First-principles data

| crystal | system | theory | bond distance of the new Ru-Cl bond in the final state [Å] |
|---|---|---|---|
| Si(100)-(2×1) with two Cl per dimer, one on each dimer atom | reaction Ru(PhEt)(Et-chd) → Ru(PhEt)* + Et-chd (Ru(PhEt)(Et-chd) = (1-ethyl-1,4-cyclohexadiene)(ethylbenzene)ruthenium), 1.18 nm² surface unit cell | r²SCAN+rVV10 | 2.43 |